Simulation summary

| Crystal | Symmetry | Theory | Remark | Calculated energy gap [eV] |
|---|---|---|---|---|
| hexagonal NbCuSe2 | P6_3mc | HSE | doubtful | 0.32 |